First-principles data

CaAlSi (I41md, No. 109)
functional: PBEsol
clean-limit London penetration depth: 73 nm
intrinsic coherence length ξ0: 49 nm
spread of SC gap Δ(k) over the FS: 35 %
electron–phonon coupling constant times mean square phonon energy: 255 meV²